{"compound": "Zn3Ni7", "space_group": "#12", "system": "spins ferromagnetic", "method": "r²SCAN", "remark": "doubtful", "enthalpy of formation [eV atom⁻¹]": -0.1}
{"compound": "Bi8O8Te3S", "space_group": "#123", "method": "HSE", "remark": "doubtful: it includes the strain energy of another functional's geometry", "enthalpy of formation [eV atom⁻¹]": -0.9}
{"compound": "Sr3Ag2Zn2P4", "space_group": "P-3m1", "method": "PET-OMAD-S (machine-learned potential)", "enthalpy of formation [eV atom⁻¹]": -0.7}
{"compound": "FeMo3Hf2", "space_group": "#166", "method": "SevenNet-l3i5 (machine-learned potential)", "enthalpy of formation [eV atom⁻¹]": -0.2}
{"compound": "Al3AgNiPtZr3", "space_group": "#190", "method": "MACE-MPA-0 (machine-learned potential)", "enthalpy of formation [eV atom⁻¹]": -0.7}
{"compound": "Ru2NiPtSi2", "space_group": "P4/mmm", "method": "optB86b-vdW", "enthalpy of formation [eV atom⁻¹]": -0.3}
{"compound": "In9CuNi5", "space_group": "#157", "method": "AM05", "remark": "doubtful: it includes the strain energy of another functional's geometry", "enthalpy of formation [eV atom⁻¹]": -0.1}
{"compound": "Au2Cd2AsSb", "space_group": "#156", "method": "HSE", "remark": "doubtful: it includes the strain energy of another functional's geometry", "enthalpy of formation [eV atom⁻¹]": 0.0}
{"compound": "Zr3Ta3Ir2", "space_group": "Pmm2", "method": "MS-PBEl", "remark": "doubtful: it includes the strain energy of another functional's geometry", "enthalpy of formation [eV atom⁻¹]": -0.4}
{"compound": "Mg4Ga2N", "space_group": "I41/amd", "method": "GGA-PBEsol", "enthalpy of formation [eV atom⁻¹]": -0.4}
{"compound": "InCuMg5", "space_group": "#123", "method": "GAM", "enthalpy of formation [eV atom⁻¹]": 0.1}
{"compound": "AlB2N2As", "space_group": "#156", "method": "OFR2", "remark": "doubtful: it includes the strain energy of another functional's geometry", "enthalpy of formation [eV atom⁻¹]": -0.5}
{"compound": "GaAlPd5Ca", "space_group": "#63", "method": "r²SCAN", "enthalpy of formation [eV atom⁻¹]": -0.7}
{"compound": "MgCuAgSiSe4", "space_group": "#82", "method": "HSE", "enthalpy of formation [eV atom⁻¹]": -0.7}
{"compound": "CaBi2SnO6", "space_group": "R3", "method": "GGA-PBEsol", "enthalpy of formation [eV atom⁻¹]": -1.8}
{"compound": "BaRuO3", "space_group": "P21/m", "method": "HSE", "enthalpy of formation [eV atom⁻¹]": -1.7}